DFT results

crystal  case  method  remark  mean energy of reaction per molecule [eV]  reaction energy of putting back the most weakly held molecule [eV]
amorphous HfO2 with 6.7 OH per nm²  full inhibitor layer of (dimethylamino)trimethylsilane (bound by SiMe3(NMe2) + H* → SiC3H9* + C2H7N), 1.19 nm² cell, 2.5 molecules per nm²  ωB97M-V//r²SCAN+rVV10  r2SCAN+rVV10 missed its lab check on layers' densities and losses; one patch of a glass that a learned potential made; sensitive to the site  -0.96  -0.81